With r2SCAN+rVV10 on r2SCAN geometries, we obtain for the recoil ejection of Pd from the surface of bare Pd(111) surface (kick along the outward normal to the Pd atom, which has 9 Pd-Pd bonds to the surface and is outermost, 0.79 nm² cell at 0 K) (remark: the same calculation in r2SCAN missed its lab check on differences between elements' cohesive energies; r2SCAN probably overstates the slab's magnetism) a frozen-atom removal energy (to take neutral Pd far away with every atom frozen) of 5.61 eV.
Calculations on PH3/Cl-covered GaN(0001), 3 Cl per 4 top Ga (coverage 0.95 per nm², reacted: its P on 1 Ga, Cl came loose from the slab, and in the surface 6 Ga-Cl bonds opened and 2 Ga-Cl bonds formed) with HSE06-D3//r2SCAN+rVV10 (remark: not checked against measurements; the slab has an unscreened polarization field; other products may be lower) yield a reactive adsorption energy from the gas (negative if exothermic) of -0.80 eV.
With LAK on r2SCAN geometries, we obtain for a Ga atom (bonded to 4 O; 2.71 Å from the defect) at an O vacancy (charge +2; the missing O was bonded to 1 In and 2 Ga; nearest metals Ga at 2.2 Å, In at 2.3 Å, Ga at 2.7 Å, Ga at 2.9 Å and Ga at 3.3 Å) in amorphous indium gallium oxide with an atomic In:Ga ratio of 1:5 (remark: such values missed their lab check; a learned potential made the glass) a quadrupole coupling C_Q of ⁷¹Ga of 20.3 MHz.
Calculations on the (Bi_Si–Se_Si) defect complex in Si (charge 0, spin 1/2, about C3v symmetry, nucleus: Bi with 3 Si at 2.62 to 2.63 Å and 1 Se at 3.16 Å, part of the defect, 3.86 Å from the atom with the most spin) with DD-PBE0 on HSE06 geometries (remark: probably depends on the cell's size; rough, as it's sensitive to the k-mesh; the isotropic part lacks core polarization) yield an isotropic ²⁰⁹Bi hyperfine coupling a of 234 MHz and an axial ²⁰⁹Bi hyperfine coupling b (A∥ = a + 2b) of 1.16 MHz.
With transition-state theory on r2SCAN+rVV10, we obtain for the reaction S-S + CH3OH → S-OCH3 + H-S of one molecule with one S-S bond in GeS2 in the amorphous state (at one 2.06 Å bond picked for a low product, with the attacked S bonded to 1 S and 1 Ge, and the leaving S to 1 S and 1 Ge at an angle of 95° to the bond) (remark: not checked against measurements; a learned potential made the glass; the highest of 2 saddles; no tunnelling or back reaction) a log10 of the prefactor in s⁻¹ (including the zero-point term, 25 °C) of 14.9, a log10 of the rate constant in s⁻¹ (once the molecule is beside the bond, 400 °C) of -10.7, a log10 of the rate per bond in s⁻¹ (in equilibrium with the gas at 1 bar, 400 °C) of -16.0, a log10 of the prefactor in s⁻¹ (including the zero-point term, 400 °C) of 13.5, a log10 of the rate constant in s⁻¹ (once the molecule is beside the bond, 900 °C) of -0.8 and a log10 of the rate per bond in s⁻¹ (in equilibrium with the gas at 1 bar, 900 °C) of -7.0.
Calculations on an O atom (neighbours In at 2.08 Å (which has 5 O), In at 2.09 Å (5 O), Zn at 2.18 Å (5 O), In at 2.38 Å (5 O); 1.88 Å from the defect) at an O vacancy (charge +2; the missing O was bonded to 2 In and 1 Zn; nearest metals Zn at 2.3 Å, In at 2.3 Å, In at 2.5 Å, Zn at 3.0 Å and Zn at 3.1 Å) in amorphous indium zinc oxide with an atomic In:Zn ratio of 5:1 with HSE06 ΔSCF on r2SCAN geometries (remark: not checked against measurements; a learned potential made the glass; without the cell's charged background, about 0.2 eV higher per unit of positive charge) yield a core-level O 1s binding-energy shift (relative to its element's mean in the defect-free film) of 0.64 eV.
With optB88-vdW//rev-vdW-DF2, we obtain for the reaction Ru(hfac)2(CO)2* → Ru(hfac)(CO)2* + hfac* on Ru(0001) precovered with 3.8 CO per nm² (1.59 nm² cell, hfac: hexafluoroacetylacetonate) (remark: the same calculation in rev-vdW-DF2 missed its lab check on clean surfaces' barriers; a lower path may have been missed; DFT didn't follow the whole path; an earlier saddle may be higher) an activation barrier from the adsorbed reactant of 0.59 eV and an energy of the transition state relative to the gas-phase reactant of -2.44 eV.
Calculations on the gas-phase reaction of Al(N(CH3)2)3 with CH3SH to form Al(N(CH3)2)2(CH3S) and HN(CH3)2 with ωB97M-V//ωB97X-D3(BJ) yield a reaction enthalpy at 298 K of -15.1 kJ/mol, a Gibbs energy of reaction at 100 °C and 1 bar of -22.7 kJ/mol, a Gibbs energy of reaction at 200 °C and 1 bar of -24.5 kJ/mol, a Gibbs energy of reaction at 300 °C and 1 bar of -26.2 kJ/mol and a Gibbs energy of reaction at 400 °C and 1 bar of -27.8 kJ/mol.
Calculations on the etch step (*O)2SiCl2 + HCl(g) + H2O(g) → (*O)SiCl3 + *OH + H2O(g) (HCl breaking the Si-O back bond, with H2O as the proton's relay) on (0001)-oriented α-quartz (SiO2) with 9.7 × 10¹⁴ geminal surface hydroxyls per cm² (1.44 nm² cell) with transition-state theory on rev-vdW-DF2//r2SCAN+rVV10 (remark: r2SCAN+rVV10 missed its lab check on barriers; a lower path may exist; a proton is already shared or passed in the adsorbed state) yield a log10 of the rate constant of crossing the barrier in s⁻¹ (from the adsorbed state, 25 °C) of -24.8, a log10 of the rate constant of crossing the barrier in s⁻¹ (from the adsorbed state, 250 °C) of -9.4 and a log10 of the rate constant of crossing the barrier in s⁻¹ (from the adsorbed state, 600 °C) of -1.1.
Calculations on mode I cleavage on (001) in tetragonal As1 Nb1 in I41md, tetragonal (NbAs-type structure, cut between atomic planes 1.97 Å apart, with Nb outermost on one side and As on the other) with r2SCAN+rVV10 on r2SCAN geometries (remark: not checked against measurements; r2SCAN probably overstates the clean faces' magnetism) yield a rigid work of separation (both faces together, unrelaxed) of 4.66 J/m² and a peak traction (in rigid separation, estimated at r2SCAN's peak opening) of 30.6 GPa.
Calculations on an O atom (bonded to 3 Ga at 1.96 to 2.02 Å and 1 In at 2.24 Å; 3.0 Å from the defect's centre; 6.3 Å into the amorphous InGa3Zn2O8 from the other interface) at interstitial O (charge -2; 6.5 Å into the amorphous InGa3Zn2O8 from the interface) in a stack of a-Al2O3-coated a-InGa3Zn2O8 with HSE06 ΔSCF (remark: atoms' shifts narrowly missed their lab check; one small model of the interface; includes a wider rearrangement of the stack; atoms move off their sites) yield a core-level O 1s binding-energy shift (relative to the same atom without the defect) of -1.11 eV.
Calculations on the reaction Te-O + HF → Te-F + H-O of one molecule with one Te-O bond in amorphous TeO2 (at one 2.13 Å bond picked for a low transition state, with the attacked Te bonded to 4 O, and the leaving O to 2 Te at an angle of 112° to the bond, before the molecule comes) with r2SCAN+rVV10 (remark: a learned potential made the glass) yield a Bader charge of the attacked Te of 2.31 e and a Bader charge of the leaving O of -1.16 e.
Calculations on the ligand transfer O* + WOF4 → O-WOF3* + F*, which hands F to a top Zn atom (originally bonded to 3 O) on bare wurtzite ZnO(10-10) (1.34 nm² cell) with HSE06-D3(BJ)//r2SCAN+rVV10 (remark: not checked against measurements; a higher saddle may lie on the way) yield an activation barrier (from the adsorbed state) of 0.56 eV, a transition-state energy (relative to the separated reactants) of -1.97 eV and a reverse barrier of 0.17 eV.
Calculations on a Cr_i center in Te1 Zn1 (in the growth that favours it most, with chemical potentials relative to the elements of 0 eV for Cr) with r2SCAN+rVV10 with HSE06 band edges (remark: a lower state may be missing; the defect may not keep this charge in a larger cell; not checked against measurements) yield a formation energy with Fermi level at valence band top (charge -2) of 7.27 eV.
Calculations on the reaction Ni(Cp)* → Ni(cyclo[CCHCHCHCH])* + H* on Si-terminated NiSi2(111) precovered with 15.6 Ni per nm² (1.15 nm² cell) with rev-vdW-DF2 yield a C-H distance in the transition state (breaking bond) of 2.00 Å, a magnitude of the transition state's imaginary frequency (rigid slab) of 373 cm-1, a net Bader charge on the adsorbate in the transition state of -0.45 e and a zero-point correction to the forward barrier of -0.20 eV.
Calculations on the SiH2I2* → SiHI2* + H* step on Ni-terminated δ-Ni2Si(100), indexed with b < a < c, at an Cl precoverage of 5.7 nm⁻² (1.05 nm² cell) with r2SCAN+rVV10//rev-vdW-DF2 (remark: not checked against measurements; an adsorbed state may be short-lived; it may split as it lands) yield a reaction energy (each species adsorbed separately) of -0.79 eV.
Calculations on a Li_Zr center in monoclinic ZrO2 in P21/c, monoclinic (charge -2, spin 1/2, about C1 symmetry, nucleus: Zr with 7 O at 2.05 to 2.27 Å, 4.77 Å from the atom with the most spin) with DD-PBE0 on HSE06 geometries (remark: this charge is never the stable one; the isotropic part lacks core polarization) yield an axial ⁹¹Zr hyperfine coupling b (A∥ = a + 2b) of -0.71 MHz.
With r2SCAN ΔSCF on r2SCAN+rVV10 geometries, we obtain for a Cl atom (in Cl4W; bonded to W) of the adsorbed product of the step WCl5 → WCl4* + Cl* on pristine Ir(111) (coverage 0.98 per nm²) (remark: its lab check passed, but had no case like this; the product may have lower forms) a core-level Cl 2p3/2 binding energy (from the Fermi level, calibrated to one measured line) of 198.09 eV.
With r2SCAN+rVV10, we obtain for the reaction Mn* + 2 Cl* + CH3OH(g) → Mn vacancy + MnCl(OCH3)(g) + HCl(g) at a top Mn atom (originally bonded to 5 Cl) on MnCl2(10-14) (1.58 nm² cell) (remark: this method missed its lab check on which materials etch) an overall reaction energy per atom removed of 3.65 eV.
Calculations on the (Sn_Ga–Zn_Ga) defect complex in monoclinic Ga1 In1 O4 Zn1 in P2/m, monoclinic (Ga and Zn ordered in rows, charge +1, spin 1/2, about C1 symmetry, nucleus: In with 6 O at 2.15 to 2.23 Å, 4.64 Å from the atom with the most spin) with PBEsol on HSE06 geometries yield a quadrupole coupling eQVzz/h of ¹¹⁵In of 179 MHz and a net spin on the atom (in its Voronoi cell) of 0.000 electrons.
Calculations on a single Al adatom on β-Si3N4(10-10) with 4.5 NH2 and 4.5 NH per nm² (unreacted with the surface) with PBEsol (remark: the same calculation in r2SCAN+rVV10 missed its lab check; may include a change of the surface itself) yield a binding energy against the free atom (positive if bound) of 1.28 eV.
Calculations on Bi on Al's site in Al2SbAs in P-4m2 (an ordered alloy) with HSE06 (remark: a further charge may be stable) yield a lowest stable charge of 0.00 e.
With harmonic transition-state theory on rev-vdW-DF2, we obtain for the reaction TaCp(NH)* → TaCpN* + H* on N-terminated ε-TaN(10-11) (remark: this method missed its lab check on barriers; the barrier may be too low, as DFT didn't follow the whole path) a log10 of the forward rate constant in s⁻¹ (200 °C) of 6.7, a log10 of the forward rate constant in s⁻¹ (300 °C) of 7.8, a log10 of the forward rate constant in s⁻¹ (400 °C) of 8.6 and a log10 of the backward rate constant in s⁻¹ (300 °C, per site at unit coverages) of 0.9.
With HSE06 on r2SCAN+rVV10 geometries, we obtain for a free-standing (001) slab of polar orthorhombic (Pca21) Hf0.5Zr0.5O2 with 6 cation layers (polar axis c, Hf and Zr in alternate planes, with 2 NH3 taken up on each face per 26 Å² cell, faces named by its polarization as cut) (remark: not checked against measurements; the film left that phase as it relaxed, and what it became depends on the search) an excess energy per surface area (mean of both faces, relative to the crystal and free NH3 at 0 K) of 0.541 J/m² and an energy relative to the bulk monoclinic (P21/c) phase and free NH3 at 0 K of 215.9 meV per cation.